Simulation summary

Compound  Case  Functional  Remark  Hf 4f7/2 core-level shift with respect to the substrate line [eV]  Hf 4f7/2 XPS shift due to initial-state effects, measured from the substrate's own peak [eV]  Hf 4f7/2 core-level shift from the substrate line (final-state part only) [eV]
amorphous HfO2 with 6.7 OH per nm²  surface Hf atom (bonded to 6 O, and to N of the adsorbate; 3.2 Å below the adsorbate-free surface's top heavy atom) beside intact adsorbed NH3, coverage 0.84 per nm²  r2SCAN ΔSCF on r2SCAN+rVV10 geometries  its lab check passed, but had no case like this; one small patch, and a learned potential made the glass; less sure for a transition metal in a compound  0.24  0.13  0.11